{"compound": "Si5Ge3Sn2", "space_group": "R3m", "method": "GFN1-xTB (tight binding)", "lowest Γ-point phonon frequency excluding acoustic modes (imaginary reported as negative) [cm-1]": 29.12}
{"compound": "B2NP", "space_group": "P-6m2", "method": "LDA", "heat of formation [eV atom⁻¹]": 0.0}
{"compound": "CuGaO2", "space_group": "R-3m, rhombohedral", "system": "fixed CuInO2 cell", "method": "HSE06", "calculated Eg [eV]": 1.2, "experiment": "unstrained CuGaO2 (delafossite): optical gap = 3.6 eV (direct absorption edge)"}
{"compound": "H-LaBO3", "space_group": "P2_1/m, monoclinic", "method": "PBE+D3", "direction-averaged hole mass mh (harmonic mean) [mₑ]": 1.429}
{"compound": "anatase TiO2", "space_group": "I4_1/amd, tetragonal", "system": "ε_[001] = -1.2%, uniaxial", "method": "GFN1-xTB (tight binding)", "lowest Γ-point phonon frequency excluding acoustic modes (imaginary reported as negative) [cm-1]": -46.87}
{"compound": "HfWCoSi2", "space_group": "I-4m2, tetragonal", "system": "(001) plane strained biaxially by +3%", "method": "PBEsol", "N(E) within ~0.2 eV of EF [states/eV per atom]": 1.006, "near-EF spin polarization [%]": -28.42, "max. atomic spin moment ms [Bohr magnetons]": 0.438, "strain energy per atom [meV per atom]": 15.24, "mean in-plane normal stress in the tension-positive convention [GPa]": 4.861}
{"compound": "CaSc2Sn2", "space_group": "P4mm, tetragonal", "system": "at p = 8 GPa", "method": "HSE06", "calculated Eg [eV]": 0.0}
{"compound": "MgZn2Te3", "space_group": "Cm", "system": "+1% uniaxial strain along [100]", "method": "rev-vdW-DF2", "calculated minimum direct band gap [eV]": 1.172}
{"compound": "TaNb2N3", "space_group": "P21/m", "system": "-2% uniaxial strain along [001]", "method": "PET-OMat-S (machine-learned potential)", "volume per atom [Å³/atom]": 11}
{"compound": "Na2NiVO4", "space_group": "C2/m, monoclinic", "method": "PBE", "heat of formation [eV atom⁻¹]": -1.7}
{"compound": "TaWMo2", "space_group": "P2/m", "system": "-2% biaxial strain in the (001) plane", "method": "SevenNet-l3i5 (machine-learned potential)", "strain energy per atom [meV per atom]": 13.25, "mean in-plane normal stress in the tension-positive convention [GPa]": -6.515}
{"compound": "ordered Si0.125Ge0.875", "space_group": "P-43m, cubic", "method": "r2SCAN+rVV10", "calculated Eg [eV]": 0.5}